{"compound": "gas-phase dissociation AlMeI2⁻ → AlI2⁻ + CH3", "method": "ωB97M-V//ωB97X-D3(BJ)", "remark": "not checked against measurements", "dissociation energy at 0 K [eV]": 1.85}
{"compound": "the gas-phase dissociation HfF4(thf)⁻ → HfF4⁻ + THF", "system": "thf: tetrahydrofuran", "method": "ωB97M-V//ωB97X-D3(BJ)", "remark": "not checked against measurements; the ion is at best metastable; a dipole-bound anion wouldn't show in this basis", "dissociation energy at 0 K [eV]": 0.27}
{"compound": "the gas-phase dissociation Ru(allyl)I⁻ → Ru(allyl) + I⁻", "method": "ωB97M-V//ωB97X-D3(BJ)", "remark": "not checked against measurements", "dissociation energy at 0 K [eV]": 1.88}
{"compound": "Cl⁺ formation from PCl⁺ by P loss in the gas phase", "method": "ωB97M-V//ωB97X-D3(BJ)", "remark": "not checked against measurements", "dissociation energy at 0 K [eV]": 7.39}
{"compound": "gas-phase dissociation SiCpF⁻ (rearranged) → SiCp⁻ (rearranged) + F", "method": "ωB97M-V//ωB97X-D3(BJ)", "remark": "not checked against measurements; a ground state's spin is unsure; the ion is at best metastable", "dissociation energy at 0 K [eV]": 5.71}
{"compound": "cleavage of free NbF4(NCO)⁺ into NbF3(NCO) and F with the charge retained on the F fragment", "method": "ωB97M-V//ωB97X-D3(BJ)", "remark": "not checked against measurements", "dissociation energy at 0 K [eV]": 11.82}
{"compound": "cleavage of free SnH3Br⁺ into SnH2Br and H with the charge retained on the H fragment", "method": "ωB97M-V//ωB97X-D3(BJ)", "remark": "not checked against measurements", "dissociation energy at 0 K [eV]": 6.61}
{"compound": "gas-phase dissociation AlEtCl2⁻ → AlEtCl⁻ + Cl", "method": "ωB97M-V//ωB97X-D3(BJ)", "remark": "not checked against measurements", "dissociation energy at 0 K [eV]": 4.28}
{"compound": "gas-phase dissociation BCl(NMe2)2⁺ → B(NMe2)2 + Cl⁺", "method": "ωB97M-V//ωB97X-D3(BJ)", "remark": "not checked against measurements", "dissociation energy at 0 K [eV]": 10.34}
{"compound": "HfCl3⁺ formation via neutral loss of OH from HfCl3(OH)⁺ in the gas phase", "method": "ωB97M-V//ωB97X-D3(BJ)", "remark": "not checked against measurements", "dissociation energy at 0 K [eV]": 2.50}
{"compound": "cleavage of free TiHF2⁺ into TiHF and F with the charge retained on the F fragment", "method": "ωB97M-V//ωB97X-D3(BJ)", "remark": "not checked against measurements", "dissociation energy at 0 K [eV]": 14.71}
{"compound": "gas-phase dissociation BMeCl2⁻ → BCl2 + CH3⁻", "method": "ωB97M-V//ωB97X-D3(BJ)", "remark": "not checked against measurements; the ion is at best metastable", "dissociation energy at 0 K [eV]": 4.51}
{"compound": "gas-phase dissociation PH2(SiMe3)⁺ → PH(SiMe3) + H⁺", "method": "ωB97M-V//ωB97X-D3(BJ)", "remark": "not checked against measurements", "dissociation energy at 0 K [eV]": 8.66}
{"compound": "gas-phase dissociation n-Si4H10⁻ → SiH3SiH2SiH2 + SiH3⁻", "system": "parent molecule: tetrasilane", "method": "ωB97M-V//ωB97X-D3(BJ)", "remark": "not checked against measurements", "dissociation energy at 0 K [eV]": 1.88}
{"compound": "the gas-phase dissociation Mo(CO)5(CNMe)⁺ → Mo(CO)4(CNMe) + CO⁺", "system": "CNMe: methyl isocyanide", "method": "ωB97M-V//ωB97X-D3(BJ)", "remark": "not checked against measurements; far from the other functionals", "dissociation energy at 0 K [eV]": 8.63}
{"compound": "gas-phase dissociation GaMeBr2⁻ → GaBr2 + CH3⁻", "method": "ωB97M-V//ωB97X-D3(BJ)", "remark": "not checked against measurements", "dissociation energy at 0 K [eV]": 4.32}
{"compound": "cleavage of free CHBrI⁺ into CHI and Br with the charge retained on the Br fragment", "method": "ωB97M-V//ωB97X-D3(BJ)", "remark": "not checked against measurements; a ground state's spin is unsure", "dissociation energy at 0 K [eV]": 6.78}
{"compound": "breakup of the free negative ion SnCl2Br2⁻ into SnCl2Br⁻ and Br fragments", "method": "ωB97M-V//ωB97X-D3(BJ)", "remark": "not checked against measurements", "dissociation energy at 0 K [eV]": 1.43}
{"compound": "cleavage of free MoCl2(CO)⁺ into MoCl(CO) and Cl with the charge retained on the Cl fragment", "method": "ωB97M-V//ωB97X-D3(BJ)", "remark": "not checked against measurements", "dissociation energy at 0 K [eV]": 8.40}
{"compound": "gas-phase dissociation Al(acac)3⁻ → Al(acac)2⁻ + acac", "system": "acac: acetylacetonato", "method": "ωB97M-V//ωB97X-D3(BJ)", "remark": "not checked against measurements; a ground state's spin is unsure; spin-contaminated", "dissociation energy at 0 K [eV]": 3.49}
{"compound": "breakup of the free negative ion GeHBr2⁻ into GeHBr⁻ and Br fragments", "method": "ωB97M-V//ωB97X-D3(BJ)", "remark": "not checked against measurements", "dissociation energy at 0 K [eV]": 3.69}
{"compound": "the gas-phase dissociation Zr(CF3)(OMe)3⁺ (rearranged) → Zr(OMe)3⁺ + CF3", "method": "ωB97M-V//ωB97X-D3(BJ)", "remark": "not checked against measurements", "dissociation energy at 0 K [eV]": 0.59}
{"compound": "the gas-phase dissociation CF3SO3H⁻ (in loosely held pieces) → CF2SO2OH⁻ + F", "system": "parent molecule: trifluoromethanesulfonic acid", "method": "ωB97M-V//ωB97X-D3(BJ)", "remark": "not checked against measurements", "dissociation energy at 0 K [eV]": 4.33}
{"compound": "breakup of the free negative ion SF3Br⁻ into SF2Br⁻ and F fragments", "method": "ωB97M-V//ωB97X-D3(BJ)", "remark": "not checked against measurements", "dissociation energy at 0 K [eV]": 2.62}